Calculated properties

CoNi3Cu3 (space group Cm, No. 8)
functional: r2SCAN-L
DOS within ~0.4 eV of E_F: 0.906 states/eV per atom
electron spin polarization in an energy window around E_F: -58.54 %
largest local spin magnetic moment μ_spin: 1.701 μ_B

PtAuCu6 (space group P4/mmm)
functional: SOGGA
DOS within ~0.4 eV of E_F: 0.289 states/eV per atom

WC-type tantalum(III) nitride, substitutional rhenium impurity at the tantalum site (Re_Ta), site fraction 1/18
functional: DFT-HSE06
DOS within ~0.4 eV of E_F: 0.087 states/eV per atom

ZrZn3 (space group Pm-3m, No. 221), neutral vacancy on the zinc sublattice (V_Zn), 32-atom host supercell
functional: DFT-HSE06
DOS within ~0.4 eV of E_F: 0.472 states/eV per atom

MoRu5 (space group P-6m2), W substituting for Mo, 16.7% W
functional: DFT-r2SCAN
DOS within ~0.4 eV of E_F: 0.883 states/eV per atom

ordered Mg2PdGa0.5Al0.5 (space group P-6m2, No. 187), substitutional gold impurity at the palladium site (Au_Pd) (next to 3 Al and 8 Mg), site fraction 1/8
functional: DFT-HSE06
remark: doubtful
DOS within ~0.4 eV of E_F: 0.218 states/eV per atom

MgNi2P2 (space group I4/mmm, No. 139), substitutional manganese impurity at the nickel site (Mn_Ni), site fraction 1/10
functional: DFT-HSE06
DOS within ~0.4 eV of E_F: 0.306 states/eV per atom

Ba2Nb5O9 (space group P4/mmm, No. 123)
functional: DFT-HSE06
DOS within ~0.4 eV of E_F: 0.113 states/eV per atom